C1 N3 Ta2 Ti2 in No. 156, fixed Ta2W2CN3 cell
functional: DFT-PBEsol
mean density of states in a window of roughly ±0.2 eV centred on EF: 0.587 states/eV per atom
spin polarisation in the vicinity of the Fermi level: 12.08 %
largest atomic spin magnetic moment: 0.408 μ_B

HfSn2 in I4/mmm
functional: DFT-r2SCAN
mean density of states in a window of roughly ±0.2 eV centred on EF: 0.814 states/eV per atom
mean Fermi velocity ⟨vF⟩: 5.538 10⁵ m/s
ħω_p (directional average): 6.146 eV
ħω_p,ab: 6.233 eV
c-axis Drude plasma frequency: 5.967 eV
directionally averaged resistivity–mean free path product: 9.165 10⁻¹⁶ Ω m²